Computed values

N2H4* → NH2NH* + H* on Rh(211) with 1.7 hfac ligands per nm² preadsorbed, 1.78 nm² cell, hfac: hexafluoroacetylacetonate
functional: optB88-vdW//rev-vdW-DF2
remark: the same calculation in rev-vdW-DF2 missed its lab check on clean surfaces' barriers; the layer rearranges into a higher form than its reference, and a lower one may exist; the layer has a lower arrangement that the search missed; the barrier may be too high, as the path starts above the reactants' lowest state; the search may have missed a lower arrangement of the layer
forward barrier Ea,fwd, referenced to the adsorbed reactant: 1.42 eV
Ea of the reverse step, with the products adsorbed apart as the reference: 1.21 eV